First-principles data

At the binary-encounter-Bethe (BEB) theory on Hartree-Fock orbitals with an ωB97M-V threshold level, gaseous Ta(GeH3)Cl4 (name: tetrachloro(germyl)tantalum) (remark: not checked against measurements; Hartree-Fock's electronic state may differ from DFT's) shows a total electron-impact ionization cross section at 70 eV of 19.9 Å², a total electron-impact ionization cross section at 100 eV of 19.1 Å², a total electron-impact ionization cross section at 200 eV of 14.7 Å², a total electron-impact ionization cross section at 500 eV of 8.46 Å² and a total electron-impact ionization cross section at 1000 eV of 5.08 Å².

According to PBE0-D3(BJ)//ωB97X-D3(BJ), the gas-phase ion-pair formation e⁻ + Mo(iPr)F5 → Mo(iPr)F4⁺ (as loosely held pieces) + F⁻ + e⁻ (remark: not checked against measurements; a ground state's spin is unsure; DFT may falsely share the charge between the ion's pieces) has a thermochemical threshold energy at 0 K of 8.68 eV.